Simulation summary

Crystal, Space group, System, experimental value, Functional, Result
Al₂NP, R3m, under biaxial strain of -2.4% in the (0001) plane, -, TPSS, calculated energy band gap 0.0 eV
S₅Sc₂Zn₂, P3̄m1, -, -, vdW-DF-C09, volume 18 Å³/atom
Li₃PS₄ (lithium thiophosphate), I4̄2m, -, -, PBEsol, unit cell dimension a 5.547 angstrom; unit-cell parameter c 9.959 angstrom; calculated density 1.952 g/cc; average nearest-neighbor distance 2.194 angstrom; minimum distance from P to its nearest neighbors 2.054 angstrom; longest center-to-vertex distance in the P coordination polyhedron 2.054 angstrom
AgIn₄Ni, I422, under biaxial strain of +0.5% in the (001) plane, -, PBE, out-of-plane strain normal to (001) -0.472 %
VN (vanadium nitride), Fm3̄m, at the lattice parameters of NbN, -, PBE, average nearest-neighbor distance 2.209 angstrom; mean bond length between the V site and its 6 nearest neighbours 2.209 angstrom
TiO2, P42/nmc, -, TiO2 (phase not stated): band gap = 3.22 eV, GW (G₀W₀@PBE), calculated energy band gap 3.9 eV
Ti8CN3, C222, +2.4% biaxial strain in the (001) plane, -, GFN1-xTB (tight binding), volume 13 Å³/atom
BaSrHf2O6, Fm-3m, -, -, SevenNet-l3i5 (machine-learned potential), heat of formation -3.4 eV/atom
Nb₃W, R3̄m, at the lattice parameters of WMo₃, -, PBE, "near-Fermi-level density of states (DOS, window half-width ≈ 0.2 eV) 0.974 states/eV per atom; average v_F 6.251 10⁵ m/s"
CoMnP, Pnma, -, -, PBEsol, longest center-to-vertex distance in the P coordination polyhedron 2.487 angstrom
YScAl2N4, P2/m, -, -, LDA, bulk elastic modulus 226 GPa
SSeW, P3̄m1, uniaxial [112̄0] strain of +1%, -, PBE+D3(BJ), hole eff. mass (directional harmonic avg.) 0.722 m_e; strain-induced change in total energy 1.174 meV/atom; uniaxial stress (tension positive) 2.071 GPa